Calculated properties

compound, functional, remark, Si-Cl distance in the transition state (breaking bond) [Å], magnitude of the transition state's imaginary frequency (rigid slab) [cm-1], net Bader charge on the adsorbate in the transition state [e], zero-point correction to the forward barrier [eV]
step c-[CH(SiCl3)CHCHCHCH](ad) → c-[CH(SiCl2)CHCHCHCH](ad) + Cl(ad) on the Si-terminated (011) facet of IrSi (b < a < c), rev-vdW-DF2, "the barrier may be too low, as DFT didn't follow the whole path", 2.86, 89, -1.15, -0.05
SiHCl3(ads) → SiHCl2(ads) + Cl(ads) on Si-terminated Mo5Si3(110), rev-vdW-DF2, -, 2.28, 101, -0.25, -0.03
reaction SiHCl* → SiH* + Cl* on Si-terminated ZrSi2(021) (axes c < a < b), rev-vdW-DF2, -, 2.61, 146, -0.63, -0.03
SiCl3F(ads) → SiCl2F(ads) + Cl(ads) on Si-terminated NbSi2(10-12), rev-vdW-DF2, -, 2.17, 80, -0.28, -0.03
surface step SiCl2OH(ads) → SiClOH(ads) + Cl(ads) on CsCl-structured RuSi(110) with mixed Ru/Si termination, rev-vdW-DF2, -, 3.48, 54, -0.20, -0.02
the reaction cyclo[CH(SiCl3)CHCHCHCH]* → cyclo[CH(SiCl2)CHCHCHCH]* + Cl* on Ni-terminated δ-Ni2Si(100) (axes b < a < c), rev-vdW-DF2, "the barrier may be too low, as DFT didn't follow the whole path", 2.67, 100, -0.74, -0.06
scission of SiClF2* into SiF2* and Cl* on the (011) face of PtSi terminated by Si (axes b < a < c), rev-vdW-DF2, -, 2.73, 121, -0.25, -0.03
SiClF(ads) → SiF(ads) + Cl(ads) on Si-terminated Mo3Si(110), rev-vdW-DF2, -, 2.26, 19, -0.43, -0.02
the reaction SiClN(CH3)2* → SiN(CH3)2* + Cl* on Si-terminated tetragonal WSi2(112), rev-vdW-DF2, -, 2.32, 99, -0.59, -0.03
surface reaction SiCl2N(CH3)2(a) → SiClN(CH3)2(a) + Cl(a) on the Si termination of hexagonal MoSi2(10-11), rev-vdW-DF2, -, 2.69, 117, -0.69, -0.03
SiCl* dissociation to Cl* and Si* on the Rh(211) surface, rev-vdW-DF2, -, 2.81, 124, 0.37, -0.02
the reaction SiCl2OC(CH3)(CHC(CH3)(O))* → SiClOC(CH3)(CHC(CH3)(O))* + Cl* on Ni/Si-terminated NiSi(010) (axes b < a < c), rev-vdW-DF2, -, 2.74, 66, -2.22, -0.05